First-principles data

Calculations on the reaction [C5H7O2]* + Ru(tmm)(CO)3 → [C5H7O2]Ru(tmm)(CO)2* + CO (Ru(tmm)(CO)3 = tricarbonyl(trimethylenemethane)ruthenium) at a full inhibitor layer of acetylacetone (enol) (bound by Hacac + NH2* → C5H7O2* + NH3; 3.4 per nm²) on a-Si3N4 with 4.3 NH2/nm² and 4.3 NH/nm² (1.16 nm² cell) with rev-vdW-DF2//r²SCAN+rVV10 (remark: not checked against measurements; its edge-sharing tetrahedra may be unusually reactive; one patch of a glass that a learned potential made; the slab has a lower form) yield a ΔE, separated reactants → adsorbed products of 0.69 eV and a ΔE_rxn (separated reactants → separated products) of 0.81 eV.